Simulation summary

GGA-PBEsol predicts that O GB diffusion in bcc Mo (along the Σ3(111)[1-10] STGB) (remark: the same calculation in r2SCAN missed its lab check) has an activation energy Q for diffusion parallel to [1-10], incl. any defect formation of 1.64 eV and an activation energy Q for diffusion parallel to [11-2], incl. any defect formation of 1.64 eV.
GGA-PBEsol gives the band of the Hf-N stretch of N bonded to two C and Hf (one mode per cell) at the reacting site after the step Hf(NEtMe)4 → Hf(NEtMe)3* + NEtMe* on pristine Ge(100) in the p(2×2) asymmetric-dimer structure (computational cell 1.3 nm² in area) (remark: another conformer than in r2SCAN+rVV10; the product may have lower forms) a harmonic vibrational wavenumber ν̃ of 517 1/cm.
r²SCAN predicts that cleavage through a sheet of Cu on Rh sites in the (111) plane of Rh (Fm-3m) (4.0 Cu per nm² or 1 per 4 primitive cells of the plane, neutral cell, cut between atomic planes 2.19 Å apart) (remark: r2SCAN probably overstates the clean faces' magnetism) has a largest local moment μ_max for a cleavage gap opened by 0.65 Å without relaxation of 0.38 μ_B, a largest local moment μ_max for a cleavage gap opened by 0.9 Å without relaxation of 0.54 μ_B, a largest local moment μ_max for a cleavage gap opened by 1.4 Å without relaxation of 0.70 μ_B, a largest local moment μ_max for a cleavage gap opened by 2.2 Å without relaxation of 0.79 μ_B and a max. atomic magnetic moment (rigid cleavage, fully separated) of 0.79 μ_B.
ωB97M-V/SMD//B3LYP-D4 gives the aqueous SiF3-CH2Si(OH)3 + OH⁻ reaction (Si-C bond broken, SiC or SiCO cluster model) (3 added explicit waters, c(etchant) = 1 mol/L, along the associative path) (remark: this method missed its lab check) a ΔG of the reactant complex vs. separated reactants (25 °C) of -13.2 kJ mol⁻¹, a Gibbs energy of the first transition state relative to the separated reactants (2 Si-O bonds form and H transfer, 25 °C) of 36.4 kJ/mol, a G_rel of the intermediate (adduct, 25 °C, separated reactants as reference) of -21.5 kJ mol⁻¹, a ΔG of TS2 vs. separated reactants (Si–C cleavage + H transfer, 25 °C) of 74.6 kJ mol⁻¹ and a Gibbs free energy of the product complex relative to the separated reactants at 25 °C of -157.6 kJ mol⁻¹.
rev-vdW-DF2 predicts that the band of the O-H stretch of hydrogen-bonded OH bonded to two Hf (the highest in wavenumber of 3 such; one mode per cell) at the reacting site after the step O-H* + TiCl4 → O-TiCl3* + HCl on hydroxylated monoclinic HfO2(-111), with 2.3 terminal OH and 2.3 bridging OH per nm² (1.3 nm² cell) (remark: the product may have lower forms) has a mean length of the bonds involved in the stretch of 0.986 angstrom.
r²SCAN predicts that an O atom (bonded to 2 Ga and 1 Zn; 3.27 Å from the defect) at an O vacancy holding one H (charge -1; as H on metal; the missing O was bonded to 2 Ga and 1 Zn; nearest metals Zn at 1.8 Å, Ga at 1.8 Å, Ga at 2.4 Å, Ga at 3.0 Å and Ga at 3.2 Å) in a-GaZnO (Ga:Zn = 2:1) (remark: not checked against measurements; a learned potential made the glass; it may ionize in a larger cell; metals trap two of the electrons; without the cell's charged background, about 0.2 eV higher per unit of positive charge; with the core hole its sign may differ) has an O 1s binding energy shift in the initial-state approximation, relative to the O mean in the pristine film of -0.35 eV and an O 1s binding energy shift in the initial-state approximation, relative to the same atom without the defect of -0.34 eV.
r2SCAN+rVV10 gives a zero-bias MIM junction of FE Hf0.5Zr0.5O2(001) (Pca2_1) with Mo(110) on both sides (8 cation planes thick, ordered alloy, bcc Mo strained to fit the film, abrupt single-domain model, polarization counted from cubic fluorite, with W in place of the metal of the electrode's first plane at its top interface, polarized toward the top interface, at the interface that the polarization points toward) (remark: not checked against measurements) a N_contacts/A for Hf(film)–W(electrode) of 15.1 per nm², a shortest distance from a film hafnium atom to an electrode tungsten atom of 2.85 angstrom and a ⟨d⟩ of Hf(film)–W(electrode) contacts of 3.31 angstrom.
r2SCAN+rVV10 gives the reaction Si-O + CH3OH → Si-OCH3 + H-O of one molecule with one Si-O bond in borophosphosilicate glass (BPSG) with 3 B and 2 P atoms per 14 Si atoms (Si28B6P4O75 cell) (initial state with the molecule next to one representative site: d(Si–O) = 1.62 Å, ∠Si–O–Si = 143°, attacked Si neighbors 4 O, leaving O neighbors 2 Si) (remark: the glass is a bond-switching model) a QTAIM charge of the attacked Si center of 3.28 e, a net Bader charge on the departing O of -1.63 e, a Bader charge on the O atom of the molecule of -1.17 e and a Bader effective charge of the H atom that undergoes transfer of 0.61 e.
DD-r2SCAN gives Pt on Sn's site in rutile SnO2 (P42/mnm) (in its lowest form at each charge) (remark: the supercell may bias an open shell's anisotropy; not checked against measurements) a lowest principal value of the defect elastic dipole, q = +1, Fermi energy at the valence-band maximum (expansion positive) of -9.0 eV, an intermediate principal value of the elastic dipole tensor (positive = expansive) for charge state +1, Fermi level at the VBM of -5.6 eV and a highest elastic dipole principal value for the defect with charge +1, Fermi level at the top of the valence band (expansion positive) of -3.8 eV.
TASK predicts that Zn on Hf's site near the interface of amorphous HfO2 on amorphous InGaZnO4 (1.3 Å into the amorphous HfO2 from interface 2, at a site bonded to 6 O) (remark: one site in one model; a metastable level in HSE06; the glass itself may hold the carrier; includes a wider rearrangement of the stack; involves a charge at which the stack's own anions bond to each other; the same calculation in HSE06 missed its lab check) has a thermodynamic charge-state transition energy (+2/+1) measured from the valence band top of amorphous InGaZnO4 of 0.57 eV and a thermodynamic charge-state transition energy (+1/0) measured from the valence band top of amorphous InGaZnO4 of 0.65 eV.
r2SCAN molecular dynamics gives one impact of a neutral 50 eV Ar atom on bare MgO(100) (incident along the normal, aimed at a point 0.1 Å from the middle of the widest gap between the top atoms, on a line that passes 1.40 Å from O at the top and 1.45 Å from Mg at the top, slab at 0 K, at the moment of the greatest force on the projectile) (remark: the total energy wasn't well conserved; one trajectory, not a mean) an Ek(projectile) of 26.45 eV.
HSE gives the Ge-vacancy pair (GeAl–VN) in 2H-AlN (charge +1, spin 1/2, about Cs symmetry, nucleus: N with 3 Al at 1.90 to 1.92 Å and 1 Ge at 1.93 Å, 1.93 Å from the atom with the most spin, mean of 2 alike) a smallest-magnitude principal value of the ¹⁴N hyperfine tensor of 11.9 MHz, a ¹⁴N principal hyperfine coupling constant (middle by magnitude) of 11.9 MHz, a ¹⁴N HFC tensor principal value of greatest magnitude of 19.5 MHz and a core-polarization correction to the ¹⁴N Fermi-contact hyperfine coupling of -2.21 MHz.
HSE06 + one-dimensional multiphonon theory predicts that the Sc-F pair (Sc_Ga–F_i) in wurtzite GaN (net magnetization 1 μB (q = 0), 0 μB (q = -1)) (remark: one charge is never the lowest (negative U); other routes probably dominate; such values missed their lab check badly, and real capture can be far faster) has a direct MPE electron capture cross section at 300 K (initial charge 0) of 6.4e-20 cm², a direct MPE electron capture cross section at 150 K (initial charge 0) of 2.2e-20 cm², a direct MPE electron capture cross section at 450 K (initial charge 0) of 1.4e-19 cm², an electron capture coefficient Cn at 300 K by direct multiphonon capture, initial charge state 0 of 1.7e-12 cm³/s and an apparent activation energy for thermally activated electron capture, from σn(T) near 300 K, capture at charge 0 of 0.05 eV.
r2SCAN+rVV10//rev-vdW-DF2 gives AlHI2* → AlI2* + H* on the Al-terminated NiAl(100) surface (remark: the same calculation in rev-vdW-DF2 missed its lab check) an Ea from the adsorbed reactant of 0.37 eV and a TS energy vs. gas-phase reactant of -2.71 eV.
r2SCAN+rVV10 predicts that a metal-ferroelectric-metal stack of (111)-oriented Pca2_1 Hf0.5Zr0.5O2 and Rh(111) electrodes at zero bias (6 cation planes thick, ordered alloy, fcc Rh strained to fit the film, abrupt single-domain model, polarization counted from cubic fluorite, with 1/2 F added for each outermost cation at its top interface, polarized away from the top interface, at the interface that the polarization points toward) (remark: not checked against measurements) has a N_contacts/A for O(film)–Rh(electrode) of 6.6 per nm², a shortest distance from a film oxygen atom to an electrode rhodium atom of 2.01 angstrom, a ⟨d⟩ of O(film)–Rh(electrode) contacts of 2.06 angstrom, a N_contacts/A for Zr(film)–Rh(electrode) of 17.7 per nm², a shortest distance from a film zirconium atom to an electrode rhodium atom of 2.86 angstrom and a ⟨d⟩ of Zr(film)–Rh(electrode) contacts of 3.36 angstrom.
HSE gives the Ga-Se pair (GaSi–SeSi) in diamond cubic Si (Fd-3m, No. 227) (charge 0, spin 1/2, about C3v symmetry, nucleus: Si with 4 Si at 2.35 to 2.36 Å, 3.72 Å from the atom with the most spin, mean of 6 alike) (remark: probably depends on the cell's size) a N↑ − N↓ in the atom's Voronoi cell of 0.013 electrons, a s contribution to the site's PAW-sphere spin magnetisation of 0.002 electrons, an integrated p spin density inside the atomic PAW sphere of 0.001 electrons and a d-orbital spin population in the atom's PAW sphere of 0.001 electrons.
HSE06 ΔSCF on r2SCAN geometries predicts that an O atom (of a hydroxyl; neighbours Ga at 2.12 Å (which has 5 O), In at 2.19 Å (6 O), In at 2.29 Å (6 O); H at 0.986 Å; 0.99 Å from the defect) at interstitial H (charge +1; as a hydroxyl; nearest metals Ga at 2.7 Å, Ga at 2.7 Å, In at 2.8 Å, In at 2.8 Å and In at 3.0 Å) in amorphous In-Ga-Zn oxide (In:Ga:Zn = 4:1:1) (remark: a learned potential made the glass; without the cell's charged background, about 0.2 eV higher per unit of positive charge) has a ΔEB(O 1s) with respect to the pristine-film O average of 1.09 eV.
RPBE predicts that an unsaturated bond on a Ge atom bonded to three other Ge atoms, close to the interface of HfO2 on Ge(001) (0.7 Å into the Ge from interface 2, the lower (001) face of Ge against HfO2, total charge 0, reaction: Ge• + HF → Ge-F + H) (remark: one path at one site in one model; the released atom ends up bonded, not free; not checked against measurements) has a forward energy barrier of 0.00 eV.
RPBE ΔSCF on r2SCAN+rVV10 geometries gives a C atom (bonded to H, 2 C and Hf; one of 8 alike) of intact adsorbed Hf(MeCp)2Me(OMe) on Ru(0001), with a quarter layer of O in hcp hollows (2×2) (coverage 0.57 per nm²) (remark: its lab check passed, but had no case like this; at best metastable, as a reacted form is lower) a BE(C 1s) relative to the Fermi edge with single-line experimental calibration of 284.49 eV.
HSE06-D3(BJ)//r2SCAN+rVV10 with a ωB97M-V cluster correction predicts that the etch step (*O)2SiCl2 + HCl(g) + H2O(g) → (*O)SiCl3 + *OH + H2O(g) (HCl breaking the Si-O back bond, with H2O as the proton's relay; once the site has reacted with 1 HCl) on α-cristobalite SiO2(101) surface with a coverage of 4.9 Cl/nm² (simulation box with 1.63 nm² in-plane area) (remark: not checked against measurements; a better way to the gas may need less) has an E_des of the gaseous product of 0.51 eV.
HSE gives the F-Zr pair (FO–ZrLa) in hexagonal La2O3 (P-3m1, No. 164) (charge +1, spin 1/2, on the O site with 6 La at a mean 2.73 Å, about C1 symmetry, nucleus: Zr with 5 O at 2.06 to 2.16 Å, part of the defect and with the most spin) (remark: not checked against measurements) a quadrupole interaction constant eQV_zz/h for zirconium-91 of -68.9 MHz and an asymmetry parameter η of 0.49.
HISS predicts that an In dangling bond (backed by two P and one O) with added OH near the interface of Al2O3 on In-terminated InP(001) (interface 2: InP(001)/Al2O3, lower InP face, cation termination, 0.3 Å into InP) (remark: one site in one model; the defect moves or rebonds away from this site; the site was built around H, so may be tight; a lower structure may be missing; the passivant also bonds to other atoms; not checked against measurements) has a ΔE_pass vs. O2 and H2 molecules, Fermi level at the InP midgap (exothermic < 0) of -3.00 eV and a passivation reaction energy (negative if exothermic) from H2O, releasing 1/2 H2, Fermi level at mid-gap of InP of -0.24 eV.
r²SCAN gives the Co_Ni substitutional defect at the (111) twin boundary in MnP-type NiSi (A = 1.14 nm² per solute) (remark: not checked against measurements; the cut leaves faces that lie above the crystal's plain ones) a ΔW_sep per solute atom (Rice-Wang), solute at the most stable site of either fracture surface, negative for embrittlement of 0.07 eV, a ΔW_sep per unit area with the solute on its preferred fracture surface, at the most stable site of 0.01 J/m2 and an energy to transfer the solute from a substitutional site in bulk NiSi to its most stable site on either fracture surface of 0.13 eV.
harmonic transition-state theory on r2SCAN+rVV10//rev-vdW-DF2 predicts that the reaction BF* + H* → HF* + B* on Ir(100) (remark: the same calculation in rev-vdW-DF2 missed its lab check on barriers) has a log10 of the forward rate coefficient in s⁻¹ per surface site at 200 °C, for unit coverages of the reactants of -9.2, a log10 of the forward rate coefficient in s⁻¹ per surface site at 300 °C, for unit coverages of the reactants of -5.3, a log10 of the forward rate coefficient in s⁻¹ per surface site at 400 °C, for unit coverages of the reactants of -2.6 and a log10 of the backward rate constant in site⁻¹ s⁻¹ at 300 °C and unit coverages of 8.3.
PBEsol + non-self-consistent spin-orbit coupling on rescaled r2SCAN geometries gives a freestanding 1.12 nm (100) film of cubic TaC (Fm-3m, No. 225) (at 300 K, for charge transport in the [011] direction in a slab of 5 atomic planes) (remark: not checked against measurements) a Sharvin conductance per width GSh/W at a Fermi-level offset of -0.2 eV of 13.4 G₀/nm, a Sharvin conductance per width GSh/W at a Fermi-level offset of -0.1 eV of 14.0 G₀/nm, a Sharvin conductance per width GSh/W at a Fermi-level offset of +0.1 eV of 14.6 G₀/nm and a Sharvin conductance per width GSh/W at a Fermi-level offset of +0.2 eV of 14.8 G₀/nm.
rev-vdW-DF2 predicts that ZrF2 on the Si-terminated ZrSi2(021) surface (axes c < a < b) (remark: this method missed its lab check) has a formation energy with Zr(s), HF(g) and H2(g) as reference states of -4.51 eV.
LAK on r2SCAN geometries gives an O atom (neighbours Ga at 1.81 Å (which has 3 O), Ga at 1.88 Å (4 O), Ga at 1.97 Å (5 O); 1.96 Å from the defect) at an O vacancy with one H 2.3 Å away (charge 0; as H on metal; the missing O was bonded to 3 Ga; the metals nearest to the vacant site are Ga at 1.6 Å, Ga at 1.7 Å, Ga at 1.9 Å, Zn at 3.2 Å and Ga at 3.3 Å) in a-GaZnO (Ga:Zn = 5:1) (remark: a learned potential made the glass; this form is never the stable one in HSE06) an atomic s spin population ρs in the PAW sphere of 0.005 electrons and a p component of the local spin magnetization in the PAW sphere of 0.082 electrons.
RPBE//rev-vdW-DF2 gives the reaction cyclo[C(CH2CH3)CH2CH2CH2CH]* → cyclo[C(CH2CH3)CH2CH2CHCH]* + H* on Al-terminated Ni2Al3(10-11) (remark: not checked against measurements) a reaction energy with each species adsorbed separately of 0.05 eV.
r2SCAN + one-dimensional multiphonon theory with HSE06 coupling gives Pb substituting for Zn (PbZn) in wurtzite ZnO (P6_3mc, No. 186) (net magnetization 0 μB (q = +2), 1 μB (q = +1)) (remark: other routes probably dominate; such values missed their lab check badly, and real capture can be far faster) a direct non-radiative multiphonon capture cross-section for holes at 300 K, defect initially in charge state +1 of 2.9e-22 cm².
DD-RSH-CAM gives F substituting for P (FP) in cubic BP (remark: a charge may not be stable) a charge-state transition level (2+/+) referenced to the VBM of 0.08 eV and a charge-state transition level (2+/+) under the CBM of 1.87 eV.
ωB97M-V/C-PCM//B3LYP-D4 gives the aqueous cleavage of the Si-Si bond of SiH(OH)-SiH2 in the ring SiH(OH)(SiH2)5 (a cluster model of amorphous silicon) by HF (3 added explicit waters, c(etchant) = 1 mol/L, along the associative path) (remark: this method missed its lab check; the change with temperature is unreliable) a base-10 logarithm of the per-bond Eyring rate in s⁻¹ at 80 °C and an etchant concentration of 1 mol L⁻¹ of -1.6.
HSE06 on r2SCAN geometries gives an O atom (bonded to 4 In at 2.12 to 2.24 Å) in a-InGaO (In:Ga = 3:1) (quenched, defect-free, sample ID 6) (remark: such values missed their lab check; a learned potential made the glass; the sign means little, as η is near 1) a ¹⁷O C_Q of -1.51 MHz.